hcp Ag | DFT-PBEsol | ρab (phonon-limited, 300 K): 2.066 uOhm cm | phonon-limited electrical resistivity ρc at 300 K: 1.909 uOhm cm | total EPC strength λ: 0.149 | electronic mean free path ℓ at 300 K: 43.55 nm; vs experiment: Ag (Fm-3m): electron–phonon coupling constant 0.13 (recommended thermodynamic lambda); Ag (cubic, Fm-3m): resistivity 1.59 μΩ cm (293 K)
hexagonal V2N | DFT-HSE06 | calculated band-gap energy: 0.00 eV
Ti4VPd3 (space group P4/mmm) | DFT-HSE06 | enthalpy of formation: -0.43 eV/atom
Li2CdTi6C3 (space group Cm, no. 8) | DFT-PBEsol | average distance from Li to its 12 nearest neighbors: 3.056 Å | average distance from Cd to its 12 nearest neighbors: 3.047 Å
PtMn (space group Pm-3m, no. 221), in the unit cell of NiMn | rSCAN | net spin moment: 2.28 μ_B/atom
PbAt2 (space group P63mc, no. 186) | r²SCAN+rVV10 | average volume per atom: 44.6 Å3/atom
LaInC (space group P4/nmm) | MACE-MPA-0 (machine-learned potential) (remark: doubtful: it relaxed to a cell whose proportions differ from the given one's by over 8%; without LO-TO splitting) | highest optical phonon frequency at Γ: 458 1/cm
InAl3AsSb3 (space group Cm, no. 8), biaxially strained by +3% in the (001) plane | DFT-HSE06 (remark: without LO-TO splitting) | highest optical phonon frequency at Γ: 325 1/cm
Zr2S3Se (space group C2/m, no. 12) | HSE06+D3(BJ) | calculated band-gap energy: 1.08 eV
GaO (space group Imm2, no. 44), +0.5% [010] uniaxial strain | DFT-r2SCAN | longest center-to-vertex distance in the O coordination polyhedron: 1.897 Å | average lateral strain: -0.108 %
Cd5SSe2Te2 (space group R3m, no. 160) | DFT (LDA) | enthalpy of formation: -0.38 eV/atom
alpha-MgSO4 | HSE06+BSE | binding energy of the lowest zero-momentum exciton: 1.263 eV | index of refraction at 589 nm (excitons included): 1.659; vs experiment: refractive index 1.56 (orthorhombic, at 589 nm, single value)